Compound	Symmetry	Functional	Result	lab value
Be$_3$HgTe$_4$	P6$_3$mc	r²SCAN+rVV10	volumetric mass density 6.10 g cm⁻³; E$_{coh}$ per atom 3.15 eV/atom	-
Cu6TeS2	P1	r²SCAN+rVV10	enthalpy of formation -0.1 eV/atom	-
(1 0 0)-oriented O'-form O$_5$P$_2$ surface	-	DFT (r2SCAN)	E$_{surf}$ 0.2 J m-2	-
CdIr$_4$O$_{18}$Sr$_5$	C2	DFT (r2SCAN)	bulk modulus K 70 GPa	-
layered CrLiO$_2$	R-3m	DFT (r2SCAN)	net magnetization 0.0 μ_B/atom	-
(10-10)-oriented HfRu$_4$Sc$_2$Ta surface	R-3m	DFT (r2SCAN)	work function 3.6 eV	-
Au$_2$N$_{11}$Ta$_{12}$	P6$_3$/mmc	DFT (r2SCAN)	volumetric mass density 15.60 g cm⁻³; energy above the lowest-energy combination of other phases 36 meV atom⁻¹; E$_{coh}$ per atom 7.37 eV/atom; N(E$_F$) 0.06 per eV per atom	-
MgO$_4$W	Cmmm	r²SCAN+U	enthalpy of formation -2.5 eV/atom	MgO4W (P2/c): formation enthalpy = -1516 kJ/mol (298 K)